Calculations on the recoil ejection of Mg from the surface of initially bare MgO(100), with O replaced by 2 Cl at 0.7 per nm² (kick along the outward normal to the Mg atom, which has 4 Mg-O and 1 Mg-Cl bonds to the surface and lies 2.45 Å below the highest atom, 1.41 nm² cell at 0 K, one trajectory after a recoil of 12.66 eV) with r²SCAN molecular dynamics yield a gain in potential energy (at 52.71 fs) of 9.61 eV, a gain in potential energy (at 67.03 fs) of 10.33 eV and a gain in potential energy (at 80.79 fs) of 10.75 eV.
Calculations on I at an interstitial site (I_i) in IrO2 [P42/mnm] (most stable site, I next to 3 O and 1 Ir, host Ir displaced off the lattice sites) with DFT (r2SCAN) yield a shortest I-O distance of 1.96 Å, a shortest I-Ir distance of 2.35 Å and a distance of I from the nearest ideal Ir site (a vacated one) of 1.17 Å.
With DFT (r2SCAN), we obtain for Re at the Σ9 (114)[1-10] symmetric tilt grain boundary in bcc W (substituting on the most open W site, one solute atom per 0.85 nm²) (remark: this method missed its lab check) a segregation energy from a substitutional site in bulk W (negative if bound) of 0.06 eV.
With hybrid DFT (HSE06), we obtain for a P–C defect pair (PSi–CSi) in 4H-SiC [P63mc] (4H polytype, charge 0, spin 1/2, on the quasi-cubic site of Si and the quasi-cubic site of Si, about C1 symmetry, nucleus: Si with 4 C at 1.88 to 1.90 Å, 2.68 Å from the atom with the most spin) (remark: this charge is never the stable one) a net spin on the atom (in its Voronoi cell) of 0.032 electrons, a net s spin on the atom (in its PAW sphere) of 0.005 electrons, a net p spin on the atom (in its PAW sphere) of 0.005 electrons and a net d spin on the atom (in its PAW sphere) of 0.007 electrons.